| Formula | Case | Theory | Remark | Result |
|---|---|---|---|---|
| amorphous InGaZnO<sub>4</sub> with 6.9 OH groups/nm² | C atom (in C7H11NZr; bonded to H, 2 C and Zr; one of 5 alike) of the adsorbed product of the step O-H* + O-Zr(C5H5)(NMe2)2* → (O)2Zr(C5H5)(NMe2)* + HNMe2 (earlier: ZrCp(NMe2)3 binds at O-H and loses NMe2 as HNMe2), surface concentration Γ = 0.86 nm⁻² | r2SCAN ΔSCF on r2SCAN+rVV10 geometries | not checked against measurements; one small patch, and a learned potential made the glass; the surface is metastable, as it has a lower form; the product may have lower forms | core-level C 1s binding-energy shift relative to C bonded to H, 2 C and Zr in gaseous ZrCp(NMe2)3 0.10 eV; initial-state part of the C 1s shift (relative to C bonded to H, 2 C and Zr in gaseous ZrCp(NMe2)3) 0.82 eV; final-state (screening) part of the C 1s shift (relative to C bonded to H, 2 C and Zr in gaseous ZrCp(NMe2)3) -0.72 eV |
| the reaction CN* → C* + N* on Si/Ti-terminated Ti5Si3(0001) | - | r2SCAN+rVV10//rev-vdW-DF2 | not checked against measurements; run without spin, with rev-vdW-DF2's change with spin added; the program warned about an electronic state; an adsorbed atom has sunk below the surface | ΔE<sub>r</sub> (each adsorbed species calculated separately) -5.32 eV |